{"compound": "HfZr₃O₈", "space_group": "Amm2, orthorhombic", "method": "MACE-MPA-0+D3(BJ) (machine-learned potential)", "cell volume per atom [Å^3/atom]": 11}
{"compound": "NaNO₃", "space_group": "R32, rhombohedral", "method": "GLLB-SC", "calculated band-gap energy [eV]": 5.4}
{"compound": "NbW₃S₈", "space_group": "P-6m2, hexagonal", "method": "SCAN", "density of states within about 0.4 eV of the Fermi energy [states/eV per atom]": 0.183}
{"compound": "KMgLaMoO6", "space_group": "F-43m", "method": "PET-OMAD-S+D3(BJ) (machine-learned potential)", "lowest zone-center optical phonon frequency (negative if imaginary) [1/cm]": -171.0}
{"compound": "A15 Nb₃Al", "space_group": "Pm-3n, cubic", "method": "PBE", "density of states within about 0.2 eV of the Fermi energy [states/eV per atom]": 1.454}
{"compound": "CuPt-ordered InGaAs₂", "space_group": "R3m, rhombohedral", "method": "PET-OMat-S (machine-learned potential)", "lowest zone-center optical phonon frequency (negative if imaginary) [1/cm]": 41.97}
{"compound": "Ag₆InSi", "space_group": "P4/mmm, tetragonal", "system": "+1% biaxial strain in the (001) plane", "method": "PET-OMat-S (machine-learned potential)", "E(ε) − E(0) [meV/atom]": 0.484, "average in-plane normal stress (+ tensile, − compressive) [GPa]": 0.267}
{"compound": "LaGdO₂S", "space_group": "P3m1, trigonal", "method": "PBE", "formation energy from the elements [eV per atom]": -3.2}
{"compound": "InTe", "system": "sheet", "method": "HSE06", "ionization potential [eV]": 5.8}
{"compound": "Hg5Se2Te3", "space_group": "Cm", "method": "PBE", "cell volume per atom [Å^3/atom]": 34}
{"compound": "anatase (TiO₂)", "system": "-3% biaxial strain in the (110) plane", "expt.": "unstrained TiO2 (anatase, I41/amd): band gap 3.2 eV", "method": "HSE06", "calculated band-gap energy [eV]": 3.4}
{"compound": "CrO", "space_group": "P4₂/mmc, tetragonal", "system": "-0.8% biaxial strain in the (001) plane", "method": "PBEsol", "average electron effective mass [m₀]": 0.57}
{"compound": "Mg2Zn5S6Se", "space_group": "R3m", "method": "SevenNet-l3i5 (machine-learned potential)", "elastic stiffness c44 [GPa]": 20.08}
{"compound": "IrCoSi₂", "space_group": "P2₁, monoclinic", "system": "+1% uniaxial strain along [100]", "method": "PET-OMat-S (machine-learned potential)", "E(ε) − E(0) [meV/atom]": 0.632, "uniaxial stress σ (positive in tension) [GPa]": 1.596}
{"compound": "gamma-AgI", "system": "started as I-4m2", "method": "PBEsol", "E − EWZ [meV/atom]": -0.07}
{"compound": "In4Te2SeS", "space_group": "P3m1", "method": "PBEsol+D3(BJ)", "remark": "doubtful: it includes the strain energy of another functional's geometry", "formation energy from the elements [eV per atom]": -0.4}